A 2D sheet of PtSn<sub>2</sub>SSe<sub>5</sub> (biaxial strain ε<sub>∥</sub> = +1.5%) was studied in DFT (PBEsol), where its mean NN distance equals 2.566 angstrom, its thickness excluding van der Waals radii equals 3.185 angstrom, its minimum first-shell distance around Pt equals 2.430 angstrom and its longest Pt bond length in the first coordination shell equals 2.514 angstrom.
Sr3Hf2O7 [I4/mmm] (on the lattice of Sr3Ti2O7) was studied in r2SCAN meta-GGA, where its mean NN distance equals 2.098 angstrom and its average of the 6 shortest interatomic distances from the Hf site equals 1.982 angstrom.
Within DFT (PBEsol), SnSi<sub>2</sub>O<sub>6</sub> [C2] ((001) biaxial strain, ε<sub>∥</sub> = +1.5%, ε<sub>⊥</sub> = 0) is found to have a mean NN distance of 1.670 angstrom, a minimum first-shell distance around O of 1.632 angstrom and a longest O bond length in the first coordination shell of 1.647 angstrom.
CoPt4Pd3Si8 [Pm] (+3.6% uniaxial strain along [100], other dimensions held) was studied in r2SCAN meta-GGA, where its mean NN distance equals 2.398 angstrom, its minimum first-shell distance around Si equals 2.322 angstrom and its longest Si bond length in the first coordination shell equals 2.875 angstrom.
Within DFT (PBEsol), lithium scandium sulfide (LiScS<sub>2</sub>) [C2/m] (with the lattice vectors of LiVS<sub>2</sub>) is found to have a mean NN distance of 2.449 angstrom and an average of the 6 shortest interatomic distances from the Sc site of 2.471 angstrom.
Hf<sub>4</sub>Ti<sub>4</sub>CN<sub>7</sub> [Amm2] (with the lattice vectors of Ti<sub>4</sub>V<sub>4</sub>CN<sub>7</sub>) was studied in DFT (PBEsol), where its mean NN distance equals 2.042 angstrom and its average of the 6 shortest interatomic distances from the Hf site equals 2.096 angstrom.
Within DFT (PBEsol), a 2D sheet of MgCuAsBr is found to have a mean NN distance of 2.461 angstrom, a thickness excluding van der Waals radii of 4.036 angstrom, a cell length a of 3.861 angstrom and an average of the 7 shortest interatomic distances from the Mg site of 2.794 angstrom.
Within DFT (PBEsol), scandium gallium nitride (Sc<sub>5</sub>GaN<sub>6</sub>) [P4/mmm] ((001) biaxial strain, ε<sub>∥</sub> = +2%, ε<sub>⊥</sub> = 0) is found to have a mean NN distance of 2.190 angstrom, a minimum first-shell distance around N of 2.135 angstrom and a longest N bond length in the first coordination shell of 2.269 angstrom.
lanthanum aluminum silicide (LaAlSi) [I4<sub>1</sub>md] ((001) biaxial strain, ε<sub>∥</sub> = +2%, ε<sub>⊥</sub> = 0) was studied in DFT (PBE), where its mean NN distance equals 2.734 angstrom, its minimum first-shell distance around Al equals 2.463 angstrom and its longest Al bond length in the first coordination shell equals 2.514 angstrom.
intermetallic Fe<sub>3</sub>Ni<sub>5</sub>Zn<sub>2</sub> [P4/mmm] (under +2.25% shear between [100] and [001]) was studied in DFT (PBE), where its mean NN distance equals 2.497 angstrom, its minimum first-shell distance around Zn equals 2.529 angstrom and its longest Zn bond length in the first coordination shell equals 2.582 angstrom.
Nb5Ti3N8 [P2/m] (-3% uniaxial strain along [010], other dimensions held) was studied in DFT (PBEsol), where its mean NN distance equals 2.107 angstrom, its minimum first-shell distance around Nb equals 2.145 angstrom and its longest Nb bond length in the first coordination shell equals 2.209 angstrom.
L12 Ni<sub>3</sub>Fe [Pm-3m] ((001) biaxial strain, ε<sub>∥</sub> = +2%, ε<sub>⊥</sub> = 0) was studied in DFT (PBEsol), where its mean NN distance equals 2.490 angstrom, its minimum first-shell distance around Ni equals 2.490 angstrom and its longest Ni bond length in the first coordination shell equals 2.515 angstrom.
Within r2SCAN meta-GGA, ordered Hf<sub>0.5</sub>Zr<sub>0.5</sub>NbO<sub>4</sub> [P2] (with the lattice vectors of HfZrTi<sub>2</sub>O<sub>8</sub>) is found to have a mean NN distance of 1.964 angstrom and an average of the 6 shortest interatomic distances from the Nb site of 2.026 angstrom.
Zr<sub>2</sub>CN [P4/mmm] ((001) biaxial strain, ε<sub>∥</sub> = +2.4%, ε<sub>⊥</sub> = 0) was studied in DFT (PBE), where its mean NN distance equals 2.325 angstrom, its minimum first-shell distance around N equals 2.325 angstrom and its longest N bond length in the first coordination shell equals 2.383 angstrom.
Within DFT (PBEsol), a 2D sheet of MoNbSe<sub>3</sub>Te is found to have a mean NN distance of 2.567 angstrom, a thickness excluding van der Waals radii of 3.540 angstrom, a cell length a of 3.405 angstrom, a b-axis lattice constant of 5.893 angstrom and an average of the 6 shortest interatomic distances from the Nb site of 2.603 angstrom.
A 2D sheet of lanthanum tritelluride (with the lattice vectors of ThTe<sub>3</sub>) was studied in r2SCAN meta-GGA, where its mean NN distance equals 2.972 angstrom, its thickness excluding van der Waals radii equals 7.475 angstrom and its average of the 8 shortest interatomic distances from the La site equals 3.313 angstrom.
Within DFT (PBE), Li2AuCuCd4 [R3m] (on the lattice of Li2AuAgCd4) is found to have a mean NN distance of 2.799 angstrom and an average of the 14 shortest interatomic distances from the Cu site of 3.088 angstrom.
Within r2SCAN meta-GGA, a 2D sheet of lead indium telluride (PbIn<sub>2</sub>Te<sub>4</sub>) (with the lattice vectors of PbBi<sub>2</sub>Te<sub>4</sub>) is found to have a mean NN distance of 3.056 angstrom, a thickness excluding van der Waals radii of 10.59 angstrom and an average of the 6 shortest interatomic distances from the In site of 3.076 angstrom.
Within DFT (PBE), Zr<sub>3</sub>CN<sub>2</sub> [C2/m] (under +3.6% shear between [001] and [010]) is found to have a mean NN distance of 2.285 angstrom, a minimum first-shell distance around Zr of 2.271 angstrom and a longest Zr bond length in the first coordination shell of 2.380 angstrom.
Au<sub>2</sub>In<sub>2</sub>O<sub>3</sub>Se<sub>3</sub> [C2] (with the lattice vectors of In<sub>2</sub>Au<sub>2</sub>O<sub>3</sub>S<sub>3</sub>) was studied in DFT (PBEsol), where its mean NN distance equals 2.185 angstrom and its average of the 2 shortest interatomic distances from the Se site equals 2.398 angstrom.
ordered Ge<sub>0.5</sub>Si<sub>0.5</sub>O<sub>2</sub> [Pmmm] (with the lattice vectors of SnSiO<sub>4</sub>) was studied in DFT (PBE), where its mean NN distance equals 1.918 angstrom and its average of the 6 shortest interatomic distances from the Ge site equals 1.981 angstrom.
A 2D sheet of hafnium niobium selenide (HfNbSe<sub>4</sub>) was studied in DFT (PBEsol), where its mean NN distance equals 2.608 angstrom, its thickness excluding van der Waals radii equals 3.274 angstrom, its cell length a equals 3.550 angstrom, its b-axis lattice constant equals 6.174 angstrom and its average of the 6 shortest interatomic distances from the Nb site equals 2.602 angstrom.
Within DFT (PBEsol), tungsten niobium vanadium oxide (WNb<sub>2</sub>VO<sub>8</sub>) [Pm] (+3% axial strain along [100] at fixed cross-section) is found to have a mean NN distance of 1.990 angstrom, a minimum first-shell distance around O of 1.914 angstrom and a longest O bond length in the first coordination shell of 2.089 angstrom.
Within DFT (PBE), ordered PbSnS<sub>1.5</sub>Se<sub>0.5</sub> [R3m] (under +3.6% shear between [0001] and [1-100]) is found to have a mean NN distance of 2.861 angstrom, a minimum first-shell distance around Se of 2.892 angstrom and a longest Se bond length in the first coordination shell of 3.289 angstrom.